Crystal  Symmetry  Case  Method  Result  experiment
Li4SrSb2  R-3m, no. 166  +1.5% [1-100]/[0001] shear strain  DFT (r2SCAN)  theoretical E_g (direct) 1.938 eV  -
ZrAuGa2  P4/mmm, no. 123  -  PET-MAD-S 1.6 (machine-learned potential)  wavenumber of the lowest-lying optical phonon at the Brillouin zone centre (negative if imaginary) 80.29 1/cm  -
BaSrS2O8  R-3  at 10 GPa  PET-MAD-S 1.6+D3(BJ) (machine-learned potential)  atomic volume 12.5 Å^3/atom  -
NiCoS2  P-4m2, no. 115  [100] axis strained uniaxially by +1%  rVV10  density of states N(E) averaged over approximately E_F ± 0.4 eV 1.011 states/eV per atom; highest Γ-point phonon frequency of the simulation cell 319.6 1/cm; maximum local spin moment 1.305 Bohr magnetons; E(ε) − E(0) 0.611 meV per atom; uniaxial tensile stress (negative in compression) 0.942 GPa  -
ScZrP2  P4/mmm  -  BEEF-vdW  atomic volume 18.6 Å^3/atom  -
Ge (germanium)  P4_2/mnm, no. 136  -  DFT (r2SCAN)  compression modulus 59 GPa  Ge (diamond, Fd-3m): bulk modulus 75 GPa (300 K)
LuTaP2  P6_3/mmc, no. 194  -  mBEEF  ΔE_f -1.10 eV atom⁻¹  -
SrCa5P3At3  Cm, no. 8  4.5 GPa  DFT (r2SCAN)  static relative permittivity 10.3  -